Computed values

clean (010)-oriented NiSi surface (Pnma convention, b shorter than a and c), surface Ni atom (bonded to 4 Si, and to O of the adsorbate; 0.1 Å above the adsorbate-free surface's top heavy atom) beside intact adsorbed EtCOOH, coverage 0.89 per nm² | RPBE ΔSCF on r²SCAN+rVV10 geometries (remark: its lab check passed, but had no case like this; the thin slab distorts; the surface is metastable, as it has a lower form; its calibration, in a metal, may not carry over; at best metastable, as a reacted form is lower; a bond of the surface opens) | BE(Ni 2p3/2) relative to the Fermi edge with single-line experimental calibration 852.78 eV
clean (110)-oriented NiAl surface, surface Ni atom (bonded to 6 Al and 4 Ni, and to 2 Si of the adsorbate; 0.1 Å above the adsorbate-free surface's top heavy atom) beside intact adsorbed Si2H6, coverage 1.08 per nm² | PBEsol ΔSCF on r²SCAN+rVV10 geometries (remark: its lab check passed, but had no case like this; partly dissociated, with a bond stretched by over 18%) | BE(Ni 2p3/2) relative to the Fermi edge with single-line experimental calibration 853.42 eV | Ni 2p3/2 binding energy shift relative to the substrate peak 0.55 eV